[PBEsol] InAl2P3 (R3), neutral P vacancy (site 3 of 4), 48-atom cell, from the pure elements: defect formation enthalpy ΔHf = 3.7 eV
[MS-B86bl] AuGa5Te8 (C2, no. 5), Te_i[0], 56-atom cell, μi = μi(pure element) (remark: doubtful: it includes the strain energy of another functional's geometry): defect formation enthalpy ΔHf = 1.8 eV
[MS-PBEl] Ca8As5P (I-4, no. 82), Va_Ca[0] (site 1 of 2), 28-atom cell, μi = μi(pure element) (remark: doubtful: it includes the strain energy of another functional's geometry): defect formation enthalpy ΔHf = 2.4 eV
[PBEsol] Nb3Mo3PtAl (R3, no. 146), Mo_Nb[0], 32-atom cell, μi = μi(pure element): defect formation enthalpy ΔHf = 0.2 eV
[LDA] CsY2F7 (Cmmm), neutral F vacancy (site 2 of 3), 40-atom cell, from the pure elements (remark: doubtful: it includes the strain energy of another functional's geometry): defect formation enthalpy ΔHf = 7.0 eV
[vdW-DF-C09] AsS2, Va_S[0] (next to 1 S) in a sheet, 30-atom simulation cell, S-rich chemical potentials (remark: doubtful: it includes the strain energy of another functional's geometry): defect formation enthalpy ΔHf = 0.8 eV
[N12] Ca3Pt6B2Si (C2/m, no. 12), B_i[0], 36-atom cell, μi = μi(pure element) (remark: doubtful: it includes the strain energy of another functional's geometry): defect formation enthalpy ΔHf = 1.9 eV
[r2SCAN+SOC] Zr2RuGa3 (P63/mmc), neutral Ru vacancy, 36-atom cell, from the pure elements (remark: doubtful: it includes the strain energy of another functional's geometry): defect formation enthalpy ΔHf = 2.5 eV